FePt2 [Immm]
functional: PBEsol+SOC
theoretical band gap: 0.00 eV

Cd7S4TeSe2 [Cm, monoclinic]
functional: rev-vdW-DF2
theoretical band gap: 0.22 eV

Ba2In2O5 [P4/mmm, tetragonal]
functional: DFT (LDA)
K_0: 115 GPa

MoVS2Se2 [P3m1, trigonal]
functional: optB86b-vdW
mean density of states in a window of roughly ±0.2 eV centred on E_F: 0.309 states/eV per atom
spin polarization P close to the Fermi level: -36.99 %
highest spin moment of any atom: 0.728 μB

TiZrCrMo3 [R3m]
functional: DFT-HSE06
softest optical mode frequency at q = 0 (negative if unstable): 171.6 1/cm

Ti3Ni2Ga [P4/mmm, tetragonal]
functional: AM05
mean density of states in a window of roughly ±0.2 eV centred on E_F: 1.092 states/eV per atom

AuIn [I41/amd]
functional: HISS
mean density of states in a window of roughly ±0.2 eV centred on E_F: 0.302 states/eV per atom

ε-Ti2N
functional: DFT (LDA)
mean density of states in a window of roughly ±0.2 eV centred on E_F: 0.480 states/eV per atom